Computed values

1. amorphous SiO$_2$ (low density), reaction Si-O + H2 → Si-H + H-O of one molecule with one Si-O bond, for cleavage of one 1.62 Å bond selected for a low transition-state energy, where the attacked Si has 4 O neighbors and the departing O has 2 Si neighbors, with an Si–O–Si angle of 129°: r2SCAN+rVV10 (remark: this method missed its lab check on reaction energies; the glass is a bond-switching model) reaction Gibbs energy at 25 °C and 1 bar partial pressure of each gas 1.94 eV, reaction Gibbs energy at 400 °C and 1 bar partial pressure of each gas 2.41 eV, reaction Gibbs energy at 900 °C and 1 bar partial pressure of each gas 3.03 eV